Simulation summary

With r2SCAN, we obtain for KZrNO5 (C2/c) an electron effective mass m* of 0.98 m_0.
With HSE06, we obtain for SnHgS2 (P3m1) (+1.5% axial strain along [11-20] at fixed cross-section) a strain energy per atom of 1.558 meV per atom and a uniaxial stress (tension positive) of 1.071 GPa.
Calculations on Zr3AlCN (P-3m1) with WC yield a density of states within about 0.4 eV of the Fermi energy of 0.396 states/eV per atom.
Calculations on Ag2GaBO4 (I-4) with TASK yield a computed bandgap energy of 1.51 eV.
With HSE06, we obtain for NaAgLiSb (P63mc) (-0.5% biaxial strain parallel to (0001)) a computed minimum direct energy gap of 0.345 eV, a strain energy per atom of 0.343 meV per atom and an average in-plane stress (σxx + σyy)/2 (tensile > 0) of -0.458 GPa.
Calculations on La3AuAl3Si2 (P-62m) with PET-OMat-S (machine-learned potential) yield an elastic stiffness c44 of 55.62 GPa and a Poisson's ratio (Hill) of 0.298.
With PBEsol+D3, we obtain for Sr2CaO2ClBr (I4mm) a computed minimum direct energy gap of 3.380 eV.
With r2SCAN, we obtain for Mg6SO3Se2 (P1) (+1% biaxial strain parallel to (100)) an εs of 8.2.